DFT results

When a Si dangling bond (backed by three Si, a model of the Pb1 centre) near the interface of interface between SiO2 and Si(001) (0.6 Å into the Si from interface 2, total charge 0, reaction: Si-H + H2O → Si-OH + H2) is calculated with RPBE (remark: one path at one site in one model; the products have a lower arrangement; not checked against measurements), the energy of the final state with respect to the neutral passivated site alone and a free H2O molecule is 0.59 eV.
We ran DFT-HSE06 on a near-interface Si dangling bond with three Si back-bonds at Al2O3/Si(001) (0.9 Å into the Si from interface 1, the upper (001) face of Si against Al2O3, total charge 0, reaction: Si-H + H2O → Si-OH + H2) (remark: one path at one site in one model; an end point may not be fully relaxed; the path dips below its end; not checked against measurements) and found that its energy of the final state with respect to the neutral passivated site alone and a free H2O molecule is 0.02 eV.
We ran DFT-HSE06 on near-interface trivalent silicon (two N back bonds, one O back bond), Si4O5N2 on Si(001) (4.1 Å into the amorphous Si4O5N2 from interface 1, total charge 0, reaction: Si-F + H2O → Si-OH + HF) (remark: one path at one site in one model; an end point may not be fully relaxed; the products have a lower arrangement; not checked against measurements) and found that its energy of the final state with respect to the neutral passivated site alone and a free H2O molecule is 0.81 eV.
When a Si dangling bond (backed by two Si and one O) near the interface of HfO2/SiO2 on Si(001) (0.6 Å into the Si from interface 1, the upper (001) face of Si against SiO2, total charge 0, reaction: Si-H + H2O → Si-OH + H2) is calculated with DFT-r2SCAN (remark: one path at one site in one model; the products have a lower arrangement; not checked against measurements), the energy of the final state with respect to the neutral passivated site alone and a free H2O molecule is 0.19 eV.
We ran DFT-r2SCAN on a germanium dangling bond back-bonded to three oxygen atoms near the interface of GeO2 with Ge(001) (3.7 Å into the amorphous GeO2 from interface 2, total charge 0, reaction: Ge-H + H2O → Ge-OH + H2) (remark: one path at one site in one model; the products have a lower arrangement; not checked against measurements) and found that its energy of the final state with respect to the neutral passivated site alone and a free H2O molecule is 0.03 eV.